First-principles data

TASK run on near-interface Si vacancy, SiO2 on relaxed (001) Si0.5Ge0.5, 3.3 Å from interface 2 on the Si0.5Ge0.5 side, at a site with 2 Ge and 2 Si nearest neighbours (remark: one site in one model; one charge is only metastable; a nearby site is lower; a lower state of another sort isn't counted; includes a wider rearrangement of the stack; the same calculation in HSE06 missed its lab check) finished: energy of the +1/0 transition level relative to the valence-band edge of Si0.5Ge0.5 = -0.49 eV